Computed values

## triclinic LiSc$_{12}$(NH)(NH$_2$)$_5$F$_{30}$ (P1)
DFT (r2SCAN) results
atomic volume: 12.0 Å3/atom